Simulation summary

At the DFT (PBE) level, Ga substituting for Si (next to 4 C) in Si3C2Ge (I-4m2) (1 in 15) shows a ΔE_sub of -0.08 eV.

According to DFT (PBEsol), a neutral Si vacancy (site 2 of 2) in Nb2Si3C5 (Cm) (30-atom cell, from the pure elements) has an E_form of 2.21 eV.

At the HSE06@PBE level, the (11-20) AlBNP surface (P3m1, No. 156) (11.1 Å film) shows a calculated E_gap of 2.27 eV.

At the DFT (PBE) level, the (11-20) Al2InN3 surface (P3m1, No. 156) (6.5 Å film) shows an EA of 4.11 eV.

At the DFT (r2SCAN) level, Pb substituting for In (next to 6 Te) in In4Te3 (R-3m) (1 in 16) shows a ΔE_sub of -0.20 eV.

According to PBEsol+D3, a freestanding sheet of SnSSe (P63mc, No. 186) (4 layers) (remark: doubtful) has an ionization potential of 6.28 eV.

At the PBEsol+D3(BJ) level, the (100) surface of GaAl4P5 (I-4) (13.1 Å film) shows an EA of 4.75 eV.

At the WC level, a phosphorus-for-sulfur substitution (next to 1 Zn) in ZnMgY4S8 (F-43m, No. 216) (6.25% P) shows a total spin moment ms of the cell of 1 Bohr magnetons and a maximum atom-resolved spin moment of 0.242 Bohr magnetons.

According to HSE06@PBE, the (11-20) Al2CO surface (P-6m2, No. 187) (3.4 Å film) has a calculated E_gap of 3.17 eV.

At the PBE+D3(BJ) level, an arsenic-for-sulfur substitution in AuNa3S2 (R-3c, No. 167) (25% As) shows a total spin moment ms of the cell of 1 Bohr magnetons and a maximum atom-resolved spin moment of 0.234 Bohr magnetons.

According to WC, a sheet of ZrSeTe (P3m1) (3 layers) (remark: doubtful) has an E_vac − EF of 4.97 eV.

According to GFN1-xTB (tight binding), SiSn (F-43m) has an isotropic shear modulus μ (Hill approximation) of 23.57 GPa, a VRH-averaged elastic modulus E of 62.93 GPa, a c11 of 85.28 GPa, a c12 of 52.73 GPa, a c44 of 30.21 GPa and a νH of 0.335.